DFT results

formula & space group & system & theory & remark & highest phonon wavenumber at q = 0 (without LO–TO splitting) [cm^-1] & lab value \\
\hline
ordered In$_{0.5}$Ga$_{0.5}$Se & P-3m1 & - & optB88-vdW & doubtful: the result may have an error that comes from the set-up or the analysis; without LO-TO splitting & 239 & - \\
Al1 Nb1 O8 Sr4 & C2/m & - & PBE & without LO-TO splitting & 740 & - \\
ordered Ti$_{0.5}$Hf$_{0.5}$S$_2$ & P3m1 & - & PET-OMAD-S+D3(BJ) (machine-learned potential) & without LO-TO splitting & 359 & - \\
Co3IrSiGe & Pm & - & SevenNet-0 (machine-learned potential) & without LO-TO splitting & 389 & - \\
vacancy-ordered double perovskite Cs$_2$SnI$_6$ & - & -1% biaxial strain in the (110) plane & PBE+D3 & without LO-TO splitting & 146 & - \\
Mn1 Sb2 W1 & P-3m1 & - & PET-OMat-S (machine-learned potential) & without LO-TO splitting & 183 & - \\
Al2 N3 Sc1 & Cmc2$_1$ & - & PBE & without LO-TO splitting & 705 & - \\
C1 Si5 Sn2 & Cm & - & MACE-MPA-0 (machine-learned potential) & without LO-TO splitting & 538 & - \\
ordered W$_{0.5}$Mo$_{0.5}$Se$_2$ & - & ultrathin sheet, +3% biaxial strain in its plane & MACE-MPA-0 (machine-learned potential) & without LO-TO splitting & 307 & - \\
K1 O4 Sc1 Si1 & P6$_3$ & - & SevenNet-l3i5 (machine-learned potential) & without LO-TO splitting & 995 & - \\
Pt2Pd2GeSn & Pmmm & - & SevenNet-l3i5 (machine-learned potential) & without LO-TO splitting & 211 & - \\
rock-salt PbSe & Fm-3m & +1.6% uniaxial strain along [110] & LDA & without LO-TO splitting & 47 & unstrained PbSe (Fm-3m): zone-centre TO phonon 44 cm⁻¹ (300 K) \\
S4 Sn1 Zr1 & - & ultrathin sheet, +0.75% uniaxial strain in its plane, at right angles to a shortest lattice vector & PET-MAD-S 1.6+D3(BJ) (machine-learned potential) & without LO-TO splitting & 353 & - \\
hcp Cd & P6$_3$/mmc & +1% biaxial strain in the (0001) plane & MACE-MPA-0 (machine-learned potential) & without LO-TO splitting & 90 & - \\
Ge4 Ti1 V1 & F222 & - & PET-OMat-S (machine-learned potential) & without LO-TO splitting & 319 & - \\
Na2SnBr3I3 & Fmm2 & - & PBE & without LO-TO splitting & 205 & - \\